compound	symmetry	measured	theory	result
La4Sn2Si	C2/m	-	DFT (r2SCAN)	plasma energy ħω_p 1.90 eV; root mean square (RMS) electron velocity on the Fermi surface 3.19 ×10⁵ m/s; product of resistivity and mean free path 48.2 ×10⁻¹⁶ Ω m²; min. plasma freq. 1.33 eV; max. plasma freq. 2.45 eV; ρ_0λ along the best axis 32.4 ×10⁻¹⁶ Ω m²
Ca2MnRuO6	P21/m	-	r2SCAN+U	magnetic moment at the Mn site 3.29 μB; magnetic moment at the Ru site -1.42 μB
Rb4KH5	Immm, No. 71	-	r2SCAN+rVV10	shortest K–H bond length 2.86 Å; shortest Rb–H bond length 2.92 Å
Sc4BiP2	Cmcm, No. 63	-	DFT (r2SCAN)	avg. Im ε_inter for λ from 800 to 2500 nm 14
Ta2VB6	P6/mmm, No. 191	-	DFT (r2SCAN)	avg. Bader vol. (Ta) 11.2 Å3; avg. Bader vol. (V) 8.2 Å3; avg. Bader vol. (B) 7.9 Å3
Ca2Ag2Zn15	R-3m	-	DFT (r2SCAN)	ρ × λ (worst axis) 17.8 ×10⁻¹⁶ Ω m²
Y6Sb3As2Se	C2/m, No. 12	-	r2SCAN+rVV10	elastic tensor component C46 -10.5 GPa
CaB2S4	Cccm, No. 66	-	DFT (r2SCAN)	elastic tensor component C11 192 GPa; elastic tensor component C12 21.2 GPa; elastic tensor component C13 21.2 GPa; elastic tensor component C22 91.5 GPa; elastic tensor component C23 23.3 GPa; elastic tensor component C33 92.0 GPa
TaCrP	P-62m, No. 189	-	DFT (r2SCAN)	total magnetic moment per atom 0.0 μ_B/atom
sodium disilicate	P21/c, No. 14	refractive index 1.517 (natrosilite (β), at 589 nm, middle principal value)	r2SCAN shifted to the HSE06 gap	long-wavelength refractive index 1.51; electronic part of the relative permittivity (ε_el) 2.27; RI at 589 nm 1.52; long-wavelength refractive-index anisotropy 0.019; optical anisotropy Δn (589 nm) 0.019; ν_d 74
HfPtZn11	C2/m, No. 12	-	DFT (r2SCAN)	number of electrons in occupied 5d states per Hf atom 3.8; mean energy of the filled hafnium 5d states measured from the Fermi level -2.04 eV; number of electrons in occupied 5d states per Pt atom 9.3; mean energy of the filled platinum 5d states measured from the Fermi level -3.91 eV; number of electrons in occupied 3d states per Zn atom 10; mean energy of the filled zinc 3d states measured from the Fermi level -7.78 eV
CsRhMo2O8	C2/m, No. 12	-	DFT (r2SCAN)	formation energy relative to the convex hull 0.0 meV atom⁻¹; crystal binding energy relative to isolated atoms 5.27 eV atom⁻¹; D_calc 4.18 g/cm3